Calculated properties

transition-state theory on r2SCAN+rVV10 gives tricarbonyl(trimethylenemethane)ruthenium adsorbed on a full inhibitor layer of 2,2,6,6-tetramethyl-3,5-heptanedione (enol) (bound by Hthd + OH* → C11H19O2* + H2O; 1.4 per nm²) on amorphous SiO₂ surface with an OH density of 4.1 nm⁻² (surface cell area 1.45 nm², p = 10 Pa) (remark: not checked against measurements; one patch of a glass that a learned potential made; the reference layer relaxed to a lower form; the slab has a lower form; with estimated vibrations) a log10 of the equilibrium fractional coverage by the intact molecule, ignoring reactions (250 °C) of -9.1.